{"compound": "Sn2GeSiC2N8", "space_group": "No. 6", "method": "DFT-PBE", "remark": "doubtful: the cell and its end members may not have kept one structure", "Sn2GeSi3N8–Sn2GeC3N8 mixing energy (Pm endmembers as reference) [meV/atom]": 13.23}